ωB97X-D3(BJ) predicts that gaseous SnH3(NiPr2) (name: (diisopropylamido)trihydridotin) has a Sn Hirshfeld charge of 0.41 e, a lowest Hirshfeld charge q(H) of any H atom bonded only to the central Sn of -0.10 e, a max. Hirshfeld charge per terminal H on central Sn of -0.09 e and a Hirshfeld charge on the diisopropylamido ligand of -0.12 e. ωB97X-D3(BJ) gives gaseous Sn(nBu)Cl2⁻ (singlet, anion of: butyldichlorotin) a Sn Hirshfeld charge of 0.11 e, a Hirshfeld charge on the butyl ligand of -0.31 e and a per-atom Cl Hirshfeld charge of -0.40 e. ωB97X-D3(BJ) gives gaseous SnCpMe3⁺ (doublet, cation of: (cyclopentadienyl)trimethyltin) a Sn Hirshfeld charge of 0.60 e, a sum of Hirshfeld atomic charges over the C5H5 ligand of 0.50 e, a charge per CH3 ligand (Hirshfeld) of -0.04 e, a Hirshfeld atomic spin population of tin of 0.01, a Hirshfeld spin on Cp of 0.98 and a Hirshfeld spin on each CH₃ ligand of 0.01. ωB97X-D3(BJ) gives gaseous Sn(SiMe3)Cl3⁻ (doublet, anion of: trichloro(trimethylsilyl)tin) a Sn Hirshfeld charge of 0.25 e, a Hirshfeld charge on the trimethylsilyl ligand of -0.12 e, a per-atom Cl Hirshfeld charge of -0.38 e, a Hirshfeld atomic spin population of tin of 0.50, a Hirshfeld spin population on the trimethylsilyl ligand of 0.10 and a Hirshfeld spin population ρ_spin of each Cl of 0.13.